low-density a-InGaZnO4 (ρ = 4.75 g/cm³), O atom (bonded to 2 In and 1 Zn; 3.41 Å from the defect) at interstitial H (charge -1; as H on metal; nearest metals In at 1.8 Å, Ga at 2.7 Å, Zn at 2.8 Å, Ga at 3.1 Å and In at 3.3 Å) by LAK on r2SCAN geometries (remark: such values missed their lab check; a learned potential made the glass; usually not the lowest form at this charge) → quadrupole coupling C_Q of ¹⁷O 4.67 MHz
amorphous In-Ga-Zn-O (In:Ga:Zn = 4:1:1), O atom (bonded to 3 In at 2.04 to 2.15 Å), pristine structure from quench run 1 by LAK on r2SCAN geometries (remark: such values missed their lab check; a learned potential made the glass) → quadrupole coupling C_Q of ¹⁷O 4.99 MHz
amorphous In-Ga-Zn-O (In:Ga:Zn = 5:1:6), O atom (bonded to 2 In and 1 Zn; 2.64 Å from the defect) at an O vacancy (charge 0; the missing O was bonded to 2 In and 2 Zn; nearest metals In at 1.6 Å, Zn at 1.8 Å, Zn at 2.1 Å, In at 2.3 Å and Ga at 3.7 Å) by LAK on r2SCAN geometries (remark: such values missed their lab check; a learned potential made the glass) → quadrupole coupling C_Q of ¹⁷O 4.97 MHz
amorphous In-Ga-Zn-O (In:Ga:Zn = 2:1:1), O atom (bonded to 1 In, 1 Ga and 1 Zn; 2.77 Å from the defect) at an O vacancy (charge 0; the missing O was bonded to 3 In and 1 Ga; nearest metals In at 1.8 Å, Ga at 1.9 Å, In at 2.6 Å, In at 3.4 Å and In at 3.6 Å) by HSE06 on r2SCAN geometries (remark: such values missed their lab check; a learned potential made the glass) → quadrupole coupling C_Q of ¹⁷O 5.05 MHz
In-Zn-O in the amorphous phase (In:Zn at. ratio 5:1), O atom (bonded to 3 In and 1 Zn at 2.01 to 2.27 Å), pristine structure from quench run 1 by r2SCAN (remark: such values missed their lab check; a learned potential made the glass) → quadrupole coupling C_Q of ¹⁷O -2.57 MHz, field-gradient asymmetry η 0.58
Ga-Zn-O in the amorphous phase (Ga:Zn at. ratio 5:1), O atom (bonded to 3 Ga; 3.44 Å from the defect) at interstitial H (charge -1; as a hydroxyl; nearest metals Ga at 2.4 Å, Ga at 2.6 Å, Ga at 2.6 Å, Ga at 2.8 Å and Zn at 2.8 Å) by LAK on r2SCAN geometries (remark: such values missed their lab check; a learned potential made the glass; it may ionize in a larger cell; metals trap two of the electrons, and in HSE06 such forms are almost never as stable as charge +1; includes a lasting rearrangement of the glass) → quadrupole coupling C_Q of ¹⁷O 5.57 MHz
amorphous In-Ga-Zn-O (In:Ga:Zn = 4:2:3), O atom (bonded to 2 In and 1 Ga; 2.64 Å from the defect) at interstitial H (charge +1; as a hydroxyl; nearest metals Zn at 2.4 Å, Zn at 2.5 Å, Ga at 2.6 Å, In at 2.7 Å and In at 2.8 Å) by r2SCAN (remark: such values missed their lab check; a learned potential made the glass) → quadrupole coupling C_Q of ¹⁷O 4.99 MHz, field-gradient asymmetry η 0.27
amorphous In-Ga-Zn-O (In:Ga:Zn = 1:2:1), O atom (bonded to 1 In, 2 Ga and 1 Zn; 2.88 Å from the defect) at an O vacancy (charge +2; the missing O was bonded to 3 Ga; nearest metals Ga at 2.5 Å, Ga at 2.7 Å, Ga at 3.3 Å, Zn at 3.3 Å and Zn at 3.4 Å) by r2SCAN (remark: such values missed their lab check; a learned potential made the glass; includes a lasting rearrangement of the glass; the sign means little, as η is near 1) → quadrupole coupling C_Q of ¹⁷O -3.18 MHz, field-gradient asymmetry η 0.91
amorphous In-Zn oxide (In:Zn = 1:3), O atom (bonded to 1 In and 3 Zn at 1.96 to 2.34 Å), defect-free, quenched sample 4 by r2SCAN (remark: such values missed their lab check; a learned potential made the glass) → quadrupole coupling C_Q of ¹⁷O 3.06 MHz, field-gradient asymmetry η 0.60
amorphous In-Ga-Zn-O (In:Ga:Zn = 1:1:2), O atom (bonded to 2 In and 2 Zn; 2.66 Å from the defect) at an O vacancy holding two H (charge +2; as one H on metal and a hydroxyl; the missing O was bonded to 3 In and 1 Zn; nearest metals Zn at 1.9 Å, In at 2.0 Å, In at 2.3 Å, In at 2.9 Å and Zn at 3.7 Å) by LAK on r2SCAN geometries (remark: such values missed their lab check; a learned potential made the glass) → quadrupole coupling C_Q of ¹⁷O -3.09 MHz